Formula	Symmetry	Case	Method	Remark	Result	lab value
diamond cubic silicon	#227	-	GGA-PBEsol	-	lattice parameter a 5.437 Å	a = 5.43 Å (298 K)
lithium tantalum niobium oxide Li2TaNbO6	#146	-	GGA-PBEsol	-	enthalpy of mixing ΔH_mix from the R3c end members LiNbO3 and LiTaO3 1.799 meV atom⁻¹	-
Si3C	R3m	(11-20) surface, 8.2 Å film	PET-MAD-S 1.6 (machine-learned potential)	-	surface formation energy 1.00 J/m2	-
potassium lithium manganese oxide KLiMnO2	#12	neutral oxygen vacancy (5-fold site), 30-atom supercell	DFT-LDA	doubtful: the moment doesn't fit the electron count, so bands are partly filled on this k-mesh	total spin magnetic moment of the cell 28.16 μ_B; largest atomic spin magnetic moment 4.112 μ_B	-